Calculated properties

## ScCrC2 (space group P63/mmc)
r2SCAN+rVV10 results
modulus of elasticity in shear: 143 GPa
Young's modulus: 345 GPa

## sodium selenite (Na<sub>2</sub>SeO<sub>3</sub>) (space group P2<sub>1</sub>/c)
r2SCAN+rVV10 results
modulus of elasticity in shear: 25 GPa
Young's modulus: 62 GPa